[HSE06] rhombohedral Rb2Ge2O3 in R-3m: energy of formation = -1.4 eV per atom
[r2SCAN+D4] monoclinic zinc phosphorus trisulfide (Zn2P2S6) in C2/m: static permittivity = 13
[r2SCAN] tetragonal CoBe3 in I4/mmm: energy of formation = -0.2 eV per atom
[r2SCAN+rVV10 with independent particles and HSE06's gap, at long wavelengths] hexagonal Rb2Te2 in P-62m, gap: HSE06, wavelength: 500, thickness: 500: long-wave refractive index by independent particles = 2.08, long-wave birefringence by independent particles = 0.621